According to WC, tetragonal Pt2Si (+1.2% biaxial strain in the (100) plane) has a density of states within about 0.2 eV of the Fermi level of 0.248 states/eV per atom and a mean Fermi velocity of 10.72 10⁵ m/s.

According to LDA, trigonal Al2B2P3As (P3m1, trigonal) (+1.5% shear strain between [0001] and [11-20]) has a density of states within about 0.2 eV of the Fermi level of 0.078 states/eV per atom, an energy relative to the unstrained cell of 0.489 meV/atom and a shear stress of 0.656 GPa.

According to MS0, orthorhombic ScIr2AuB2 (Cmmm, orthorhombic) has a density of states within about 0.2 eV of the Fermi level of 0.331 states/eV per atom.

At the r²SCAN level, W2Ru5Cu (Amm2) shows a density of states within about 0.2 eV of the Fermi level of 0.754 states/eV per atom.

According to SG4, rock-salt ZrC (Fm-3m, cubic) has a density of states within about 0.2 eV of the Fermi level of 0.153 states/eV per atom and a mean Fermi velocity of 5.636 10⁵ m/s.

According to HISS, trigonal Au2CrO2 (P-3m1, trigonal) (+1% biaxial strain in the (0001) plane) (remark: doubtful) has a density of states within about 0.2 eV of the Fermi level of 0.150 states/eV per atom.

At the GAM level, cubic MgZnSi (F-43m, cubic) shows a density of states within about 0.2 eV of the Fermi level of 0.184 states/eV per atom, a mean Fermi velocity of 7.706 10⁵ m/s, a shear modulus (Hill average) of 30.09 GPa, a Young's modulus (Hill average) of 78.40 GPa, an elastic constant C11 of 90.12 GPa and an elastic constant C12 of 54.40 GPa.

According to N12, orthorhombic Y2Ir2Li (Immm, orthorhombic) has a density of states within about 0.2 eV of the Fermi level of 0.438 states/eV per atom.

At the r²SCAN level, ZrSnPtTe6 (Cm) shows a density of states within about 0.2 eV of the Fermi level of 0.127 states/eV per atom.

According to r2SCAN+SOC, monoclinic Cu3AsTe2Se2 (C2, monoclinic) has a density of states within about 0.2 eV of the Fermi level of 0.280 states/eV per atom.

At the rMS-RPBEl level, hexagonal Ba2Zn2SnAs (P-6m2, hexagonal) (on the lattice of Ba2Au2SnAs) shows a density of states within about 0.2 eV of the Fermi level of 0.747 states/eV per atom.

According to HSE06, ScTiRh (P-62m) has a density of states within about 0.2 eV of the Fermi level of 0.855 states/eV per atom.

At the PBEsol level, orthorhombic AgScZr2 (Pmm2, orthorhombic) (on the lattice of MgScZr2) shows a density of states within about 0.2 eV of the Fermi level of 1.440 states/eV per atom, a mean Fermi velocity of 2.001 10⁵ m/s, a Drude plasma energy (mean over directions) of 3.545 eV and a resistivity times mean free path, ρλ (mean over directions) of 11.06 10⁻¹⁶ Ω m².

According to r2SCAN+SOC, Hf2SnC (R3m) has a density of states within about 0.2 eV of the Fermi level of 0.329 states/eV per atom and a mean Fermi velocity of 6.717 10⁵ m/s.

According to r2SCAN+SOC, orthorhombic Si4C3Ge (Pmm2, orthorhombic) (+1% biaxial strain in the (001) plane) has a density of states within about 0.2 eV of the Fermi level of 0.091 states/eV per atom and a mean in-plane stress, positive in tension of 3.033 GPa.

At the HSE06 level, monoclinic Y2Fe2CSi2 (C2/m, monoclinic) shows a density of states within about 0.2 eV of the Fermi level of 0.271 states/eV per atom.

At the WC level, rhombohedral CaAgZn2 (R-3m, rhombohedral) shows a density of states within about 0.2 eV of the Fermi level of 0.465 states/eV per atom and a mean Fermi velocity of 7.629 10⁵ m/s.

According to PBEsol, Zn3CoN (P4/mmm) (+2% uniaxial strain along [001]) has a density of states within about 0.2 eV of the Fermi level of 0.381 states/eV per atom, a spin polarisation near the Fermi level of -6.03 %, a largest spin moment on one atom of 0.607 μB, an energy relative to the unstrained cell of 3.624 meV/atom and a uniaxial stress, positive in tension of 4.706 GPa.

According to PBEsol, cubic Pd3In (Pm-3m, cubic) has a density of states within about 0.2 eV of the Fermi level of 0.829 states/eV per atom and a mean Fermi velocity of 3.496 10⁵ m/s.

At the PBEsol level, tetragonal RuRh2Al3 (P4/mmm, tetragonal) shows a density of states within about 0.2 eV of the Fermi level of 0.270 states/eV per atom, a shear modulus (Hill average) of 122.9 GPa, a Young's modulus (Hill average) of 309.5 GPa, an elastic constant C11 of 376.5 GPa, an elastic constant C12 of 131.4 GPa and an elastic constant C13 of 134.0 GPa.

According to HSE06, rhombohedral FrPtF6 (R-3m, rhombohedral) (+2% biaxial strain in the (0001) plane) (remark: doubtful: the cell isn't fully relaxed) has a density of states within about 0.2 eV of the Fermi level of 0.664 states/eV per atom, an energy relative to the unstrained cell of 0.188 meV/atom and a mean in-plane stress, positive in tension of 0.359 GPa.

At the PBEsol level, MnTlSn (I4mm) shows a density of states within about 0.2 eV of the Fermi level of 0.710 states/eV per atom, a mean Fermi velocity of 4.988 10⁵ m/s, a spin polarisation near the Fermi level of -34.77 %, an elastic constant C11 of 78.45 GPa, an elastic constant C12 of 41.63 GPa and an elastic constant C13 of 44.05 GPa.

According to LDA, rhombohedral BaCu2Al (R-3m, rhombohedral) (+0.75% uniaxial strain along [0001]) has a density of states within about 0.2 eV of the Fermi level of 0.511 states/eV per atom, a mean Fermi velocity of 5.667 10⁵ m/s, an energy relative to the unstrained cell of 0.269 meV/atom and a uniaxial stress, positive in tension of 0.597 GPa.

At the PBEsol level, LaZnGa2Al4 (P4/mmm) shows a density of states within about 0.2 eV of the Fermi level of 0.354 states/eV per atom.